DFT results

crystal  space group  case  functional  remark  surface energy per unit area [J/m²]
Sc3Ag4LuS8(01-12) surface  #160  -  r2SCAN  -  0.47
Ga18GdB5N24(23-2) surface  #1  -  r2SCAN  -  1.57
TiCa3O5(110) surface  #123  -  r2SCAN  -  0.74
Ga2CuLi4SbS8(130) surface  #31  -  r2SCAN+rVV10  perhaps lowered by a distortion  0.50
V3Re4Al  I4/mmm  (105) surface  r2SCAN  -  3.41
W2Tl2O7(010) surface  #14  -  r2SCAN+U+rVV10  -  0.32
zinc-blende BeSe  F-43m  (110) surface  r2SCAN  -  0.57
Mg23Sc4(110) surface  #216  -  r2SCAN  -  0.84